Computed values

An interstitial vanadium atom in zinc-blende Si0.5Ge0.5 (ordered alloy, 0 charge state, total spin 1/2, near-C3v symmetry) was studied in DD-PBE0 on HSE06 geometries (remark: the ground state is unsure), where its net unpaired spin on all germanium atoms combined equals 0.13 electrons, its net unpaired spin on all silicon atoms combined equals -0.03 electrons and its net unpaired spin on all vanadium atoms combined equals 0.90 electrons.